First-principles data

Q: What does WC give for the (001) surface of GeSiN2O in P21 (14.4 Å film)?
A: The computed minimum vertical band gap is 3.063 eV.

Q: What does r2SCAN+SOC give for the HfZrO4(100) surface in I-4m2 (8.0 Å film)?
A: The computed minimum vertical band gap is 4.864 eV.